{"compound": "NaAlS2", "space_group": "I-42d", "method": "DFT-r2SCAN", "enthalpy of formation [eV per atom]": -1.42}
{"compound": "Ca₃LaBi₃", "space_group": "No. 161", "method": "r2SCAN+rVV10", "enthalpy of formation [eV per atom]": -1.15}